Simulation summary

Crystal & Space group & Functional & net spin moment [Bohr magnetons per atom] \\
\hline
tetragonal WSi & P4/nmm & r2SCAN meta-GGA & 0.00 \\
triclinic Sr39CaLaCu15O64 & P1 & r2SCAN+U & 0.00 \\
hexagonal WGa2 & P6222 & r2SCAN meta-GGA & 0.00 \\
TlSbO2 & Pbcm & r2SCAN+rVV10 & 0.00 \\
ThCu4Zn & F-43m & DFT-LDA & 0.00 \\
rhombohedral Y2Zr5O13 & R3 & r2SCAN meta-GGA & 0.00 \\
SrCa3Lu8O16 & Pmc21 & r2SCAN meta-GGA & 0.00 \\
rhombohedral InHf2ZrS6 & R-3 & r2SCAN+rVV10 & 0.00 \\
tetragonal SrRuSn4 & I4/mcm & r2SCAN meta-GGA & 0.00 \\
trigonal La4Ir11 & P-3m1 & revTPSS & 0.00 \\
tetragonal CuGaCl4 & I-4 & r2SCAN meta-GGA & 0.00 \\
tetragonal ordered BeTe0.5Se0.5 & I-42d & r2SCAN+rVV10 & 0.00 \\
monoclinic Cu4Zr3Te6 & C2/m & r2SCAN+rVV10 & 0.00 \\
triclinic Ti5N4 & P-1 & r2SCAN meta-GGA & 0.00 \\
monoclinic RbNbSe2 & P21/m & r2SCAN+rVV10 & 0.00 \\
monoclinic GaIrV2O8 & C2/m & r2SCAN+U & 0.00 \\